[DFT-r2SCAN] Sr2SiN2F2 (P-3m1): ε(0) = 7
[LAK] B2 FeSi, +1% biaxial strain in the (111) plane: average volume per atom = 10 Å³ per atom
[PET-MAD-S 1.6 (machine-learned potential)] Sc2AgZn (P4/mmm) (remark: without LO-TO splitting): highest phonon wavenumber at q = 0 (without LO–TO splitting) = 210 cm^-1
[optPBE-vdW] Ta2O5 (Cmmm): calculated band gap Eg = 2.2 eV [lab value: Ta2O5 (phase not stated): band gap 4.2 eV (300 K)]
[r2SCAN+D3(BJ)] BaKAuF6 (C2) (remark: doubtful): direction-averaged hole mass mh (harmonic mean) = 4.983 m_e
[DFT-HSE06] Ca2ScWO6 (C2/m): D(E) averaged from about 0.4 eV below to about 0.4 eV above EF = 0.258 states/eV per atom
[PET-OMAD-S (machine-learned potential)] Pd3Al (I4/mmm) (remark: without LO-TO splitting): highest phonon wavenumber at q = 0 (without LO–TO splitting) = 236 cm^-1
[DFT-HSE06] AuMgCu2 (P4/mmm): minimum optical phonon frequency ω_min at the Γ point (imaginary modes negative) = 111.8 cm^-1